Within DFT (PBEsol), monoclinic barium azide (P2₁/m, No. 11) is found to have an E_f of -0.27 eV atom⁻¹. Experiment gives BaN6 (P21/m) a formation enthalpy of -5.3 kcal/mol.

Within rSCAN, Au4In5Sn3 (R3m) (remark: doubtful: it includes the strain energy of another functional's geometry) is found to have an E_f of -0.21 eV atom⁻¹.

monoclinic Ag₇InSn₂ (C2/m, No. 12) was studied in r2SCAN meta-GGA, where its E_f equals 0.04 eV atom⁻¹.

monoclinic Pt₄BiSb₃Se₄ (Cm, No. 8) was studied in PET-MAD-S 1.6 (machine-learned potential), where its E_f equals -0.42 eV atom⁻¹.

A freestanding sheet of monoclinic ordered WS₁.₅Te₀.₅ (C2/m, No. 12) (1 layer) was studied in PET-OMAD-S+D3(BJ) (machine-learned potential), where its E_f equals -0.59 eV atom⁻¹.

Within r2SCAN meta-GGA, monoclinic ZrTa₃Pt₂Ge₄ (Cm, No. 8) is found to have an E_f of -0.45 eV atom⁻¹.

orthorhombic La₅CoAu₂ (Pbam, No. 55) was studied in HSE06 hybrid DFT (remark: doubtful: it includes the strain energy of another functional's geometry), where its E_f equals -0.41 eV atom⁻¹.

Within HSE06 hybrid DFT, trigonal Co₇PdNi₂ (P3m1, No. 156) is found to have an E_f of -0.11 eV atom⁻¹.

monoclinic NiV₂S₄ (C2/m, No. 12) was studied in r2SCAN meta-GGA, where its E_f equals -0.96 eV atom⁻¹.

Within r2SCAN meta-GGA, Ir2NiGe4 (C2/m) is found to have an E_f of -0.24 eV atom⁻¹.

orthorhombic Ce₄B₃C₅ (Pmm2, No. 25) was studied in SevenNet-0 (machine-learned potential), where its E_f equals -0.42 eV atom⁻¹.

tetragonal La₄InSnGe₄ (P4/m, No. 83) was studied in DFT (PBEsol), where its E_f equals -0.83 eV atom⁻¹.

tetragonal TiZr₂Ga₂ (P4/mbm, No. 127) was studied in BLYP (remark: doubtful: it includes the strain energy of another functional's geometry), where its E_f equals -0.40 eV atom⁻¹.

monoclinic Ga₂B₃N₃As₂ (Cm, No. 8) was studied in DFT (PBEsol), where its E_f equals -0.13 eV atom⁻¹.

tetragonal Hf₅Fe₄Al (P4/mmm, No. 123) was studied in HSE06 hybrid DFT (remark: doubtful: it includes the strain energy of another functional's geometry), where its E_f equals 0.01 eV atom⁻¹.

orthorhombic Pd₂Pb (Pnma, No. 62) was studied in DFT (PBEsol), where its E_f equals -0.24 eV atom⁻¹.

Within DFT-LDA, monoclinic Mg₃BeGe₄P₈ (C2, No. 5) is found to have an E_f of -0.26 eV atom⁻¹.

tetragonal ruthenium monoboride (I4₁md, No. 109) was studied in PET-OMAD-S (machine-learned potential), where its E_f equals -0.31 eV atom⁻¹.

Within rSCAN, tetragonal AgCuIn₂Te₄ (I4̄2m, No. 121) (remark: doubtful: it includes the strain energy of another functional's geometry) is found to have an E_f of -0.36 eV atom⁻¹.

trigonal Au₆GeBi₂ (P3̄m1, No. 164) was studied in HSE06 hybrid DFT (remark: doubtful: it includes the strain energy of another functional's geometry), where its E_f equals 0.07 eV atom⁻¹.

Within MACE-MPA-0 (machine-learned potential), RuRh3 (Pm-3m) is found to have an E_f of 0.04 eV atom⁻¹.

Nb2Ir9Rh (P4/mmm) was studied in HSE06 hybrid DFT, where its E_f equals -0.49 eV atom⁻¹.

Within r2SCAN+D3(BJ), monoclinic HfPtS₄ (C2/m, No. 12) is found to have an E_f of -1.17 eV atom⁻¹.

monoclinic indium niobate (C2/c, No. 15) was studied in r2SCAN meta-GGA, where its E_f equals -2.49 eV atom⁻¹.

orthorhombic Ti₇Rh (Immm, No. 71) was studied in MACE-MPA-0 (machine-learned potential), where its E_f equals -0.21 eV atom⁻¹.

BaSrCa2Au4In4 (C2/m) was studied in MACE-MPA-0 (machine-learned potential), where its E_f equals -0.63 eV atom⁻¹.

Within DFT (PBEsol), cubic B₄As₃P (P4̄3m, No. 215) is found to have an E_f of -0.12 eV atom⁻¹.

Within vdW-DF3-opt2, Hf2PtSe4Te2 (Cm) is found to have an E_f of -0.84 eV atom⁻¹.

monoclinic TiAsS₄ (P2/m, No. 10) was studied in rev-vdW-DF2, where its E_f equals -0.76 eV atom⁻¹.

Within r2SCAN+D3(BJ), triclinic Au₃Te₆Br₂Cl (P1, No. 1) is found to have an E_f of -0.29 eV atom⁻¹.

Within HSE06 hybrid DFT, orthorhombic W₃Mo₂Ni (Amm2, No. 38) (remark: doubtful: it includes the strain energy of another functional's geometry) is found to have an E_f of 0.20 eV atom⁻¹.

monoclinic Sr₂AgB₂S₆ (C2/m, No. 12) was studied in TM, where its E_f equals -1.04 eV atom⁻¹.